{"formula": "post-reaction complex of the ligand exchange SnCl4 + AlH3 → SnHCl3 + AlH2Cl in the gas phase", "case": "singlet", "xc": "ωB97M-V//ωB97X-D3(BJ)", "remark": "not checked against measurements", "ΔH(298 K) relative to separated reactants [kJ/mol]": -141.6}
{"formula": "the reaction CH3* → CH2* + H* on Si-terminated C49-TiSi2(021) (axes a < c < b)", "xc": "RPBE//rev-vdW-DF2", "energy barrier for the surface reaction from the adsorbed initial state [eV]": 1.01}
{"formula": "the gas-phase dissociative ionization e⁻ + SbCl2I → SbCl2 + I⁺ + 2 e⁻", "xc": "r2SCAN-D4//ωB97X-D3(BJ)", "remark": "not checked against measurements", "thermodynamic threshold energy at 0 K [eV]": 12.55}
{"formula": "amorphous InZnO_x (In/Zn = 1/5)", "case": "O atom (bonded to 1 In and 3 Zn; 3.54 Å from the defect) at interstitial H (charge +1; as a hydroxyl; nearest metals Zn at 2.4 Å, In at 2.8 Å, Zn at 2.8 Å, Zn at 2.8 Å and In at 2.9 Å)", "xc": "LAK on r2SCAN geometries", "remark": "such values missed their lab check; a learned potential made the glass; includes a lasting rearrangement of the glass", "electric quadrupole coupling constant C_Q of the O-17 nucleus [MHz]": -2.22}